DFT results

HSE06 on r2SCAN geometries predicts that a Ga atom (neighbours O at 1.85, 1.88 and 1.89 Å; H at 1.60 Å; nearest metal In at 3.04 Å; 1.6 Å from the defect) at an O vacancy holding one H (charge 0; as H on metal; the missing O was bonded to 2 Ga and 1 Zn; nearest metals Ga at 1.8 Å, Ga at 1.9 Å, Zn at 2.1 Å, Zn at 3.5 Å and In at 3.7 Å) in a-InGaZnO (In:Ga:Zn = 1:4:1) (remark: a learned potential made the glass; it may ionize in a larger cell; this form is never the stable one in HSE06) has a s contribution to the local spin moment in the PAW sphere of 0.064 electrons, a l = 1 projected spin population in the atom's PAW augmentation sphere of 0.048 electrons and a d-projected spin population within the atomic PAW sphere of 0.002 electrons.